{"compound": "theta-Al2O3", "space_group": "C2/m", "system": "(001) slab, 5.5 Å film", "method": "PBEsol", "E_vac − E_VBM [eV]": 6.63}
{"compound": "CdSn3O4", "space_group": "Amm2", "method": "PBE+D3(BJ)", "density of states N(E) averaged over approximately E_F ± 0.2 eV [states/eV per atom]": 0.057}
{"compound": "MnCo", "space_group": "P-6m2", "method": "r2SCAN", "formation energy [eV atom⁻¹]": 0.40}
{"compound": "Na5InSe4", "space_group": "P21/m", "method": "PBEsol", "average electron effective mass [m0]": 0.20}
{"compound": "Ga6PAs5", "space_group": "Cm", "method": "PBE", "volume [Å3/atom]": 23.2}
{"compound": "Al7P6As", "space_group": "Cm", "method": "HSE06", "calculated maximum bandgap in the neighbourhood of the Fermi energy [eV]": 2.227, "calculated energy separation between the highest filled and lowest empty states [eV]": 2.227}
{"compound": "Hf3C2N", "space_group": "I4/mmm", "method": "PET-MAD-S 1.6 (machine-learned potential)", "volume [Å3/atom]": 12.2}
{"compound": "TiVTe4", "space_group": "P2/m", "system": "2D form, 1 layer", "method": "HSE06", "remark": "doubtful: this k-mesh is coarse for a metal", "work function φ [eV]": 5.03}